First-principles data

RuCrMn2O6 in #146 by r²SCAN+U => E$_f$ -1.9 eV/atom
CsMo$_3$O$_9$ in C2/m, no. 12 by r²SCAN+U => E$_f$ -2.0 eV/atom
NbReO$_4$Cl$_4$ in Cm, no. 8 by r²SCAN+rVV10 => E$_f$ -1.7 eV/atom
MnFeCo$_2$P$_2$ in Pmn2$_1$, no. 31 by PBE => E$_f$ -0.6 eV/atom